formula, case, functional, remark, transition level below conduction band (+1/-1) [eV], "transition level below conduction band (+1/-1, after any downhill hop at each charge) [eV]"
one H substituting for O in amorphous InGaZnO4, site-averaged, HISS, "a learned potential made the glass; not checked against measurements; leaves out sites that trap nothing, so probably too deep for the whole film; some of its traps are shallow in r2SCAN, and may ionise in a larger cell", -0.53, -0.58